Calculated properties

## B2 cesium bromide
HSE results
electron effective mass m*: 0.32 mₑ

## K2GaBSe4 in Ama2
GGA-PBEsol results
calculated density: 3.611 g cm⁻³
average nearest-neighbor distance: 2.393 Å
cell length a: 7.666 Å
cell parameter along the b axis: 10.72 Å
c lattice constant: 10.63 Å
mean distance between the potassium site and the 4 closest atoms: 3.282 Å